With LAK ΔSCF on r2SCAN geometries, we obtain for a W atom (bonded to 1 H at 1.87 Å and 10 W at 2.61 to 3.27 Å; bonded to the added H; in the electrode's outer plane) at H on O's site (1.8 Å into the monoclinic HfO2(010) from the electrode's outer plane) in a stack of m-HfO2(010) between two W(110) contacts (5.6 extra O/nm²) (remark: atoms' shifts narrowly missed their lab check; one small model of the interface; includes a wider rearrangement of the stack) a change in the same atom's W 4f binding energy on introducing the defect of -0.50 eV.